First-principles data

| Formula | Space group | Case | Theory | Remark | Result |
|---|---|---|---|---|---|
| low-density a-InGaZnO₄ model with ρ = 5.24 g·cm⁻³ | - | Ga atom (bonded to 4 O; 3.79 Å from the defect) at an O vacancy (charge 0; the missing O was bonded to 1 In, 1 Ga and 1 Zn; nearest metals Ga at 1.4 Å, Zn at 1.8 Å, In at 2.2 Å, Zn at 3.0 Å and In at 3.5 Å) | r2SCAN | such values missed their lab check; a learned potential made the glass | nuclear quadrupole coupling constant C_Q of ⁷¹Ga 12.7 MHz; asymmetry parameter of the nuclear quadrupole interaction 0.56 |
| HN(CH3)2 adsorbed on Mo(321) | - | - | detailed balance with unit sticking on r2SCAN+rVV10//rev-vdW-DF2 | the same calculation in rev-vdW-DF2 missed its lab check on binding energies | log10 of the desorption rate constant in s⁻¹ at 200 °C 0.6; log10 of the desorption rate constant in s⁻¹ at 300 °C 3.3; log10 of the desorption rate constant in s⁻¹ at 400 °C 5.2 |
| H-covered Si(001)-(2×1) with rebonded SB step edges, apart from the reacting sites | - | reaction NH3(g) → NH2* + H* (dissociative adsorption) at the two atoms of the upper terrace's last dimer (bare Si and bare Si), surface supercell of 4.73 nm² | HSE06-D3(BJ)//r2SCAN+rVV10 with a CCSD(T) cluster correction | r2SCAN+rVV10 missed its lab check on barriers | ΔE‡ (from the adsorbed state) 0.88 eV; apparent barrier referenced to separated reactants -0.24 eV; reverse barrier height Eb,rev 1.98 eV |
| low-density non-crystalline SiO₂ | - | one Cl2 molecule, saddle point at a single cell's diffusion bottleneck, in an Si10O10 ring, centered 2.81 Å from the closest atom of the guest-free glass, closest contact d(Cl–O) = 2.98 Å | r2SCAN+rVV10 | the glass is a bond-switching model | harmonic wavenumber ν̃ of the highest-frequency guest mode in a rigid glass matrix 560 cm⁻¹; 2nd highest harmonic frequency of the guest (host atoms fixed) 150 cm⁻¹; 3rd highest harmonic vibrational wavenumber of the guest in the rigid glass 110 cm⁻¹; 4th highest guest harmonic frequency in the frozen-host approximation 80 cm⁻¹; 5th highest guest harmonic frequency in the frozen-host approximation 60 cm⁻¹ |
| Hf1 O2 | No. 29 | V(O) center, lowest-energy configuration for each charge state | DD-r2SCAN | not checked against measurements | algebraically smallest eigenvalue of Pij, the elastic dipole tensor, in the 0 charge state (positive if the crystal expands) -4.9 eV; middle principal value of the elastic dipole tensor Pij at q = 0 (positive = expands the crystal) -2.8 eV; largest eigenvalue of the defect force-dipole tensor at charge 0 (positive when the defect expands the lattice) -0.8 eV |
| reaction Ru(chd)(CO)2* → Ru(chd)(CO)* + CO* on Ru(0001) | - | chd: 1,3-cyclohexadiene | rev-vdW-DF2 | this method missed its lab check | Ea from the adsorbed reactant 0.36 eV |
| phosphosilicate glass (P/Si molar ratio 0.125, simulated as Si₃₂P₄O₇₄) | - | reaction P=O + NH3 → P(NH2)-OH of one molecule with one P=O bond, attack on P with 4 O ligands, at one double bond of length 1.45 Å selected for a low TS, its O attached to 1 P | r2SCAN on r2SCAN+rVV10 geometries | the same calculation in r2SCAN+rVV10 missed its lab check on reaction energies; the glass is a bond-switching model | product-state energy with the free molecule plus empty glass as the zero of energy (negative = more stable) 0.62 eV |
| HfO₂ + 6.25 at.% Ba (cation basis), orthorhombic Pbca, antipolar, with 3.12% of O sites empty to balance the dopant charge | - | cell and ions relaxed to zero stress, single Hf₃₀Ba₂O₆₂ SQS cell | LDA | not checked against measurements | energy above the polar orthorhombic phase (Pca2_1) -25.4 meV per formula unit |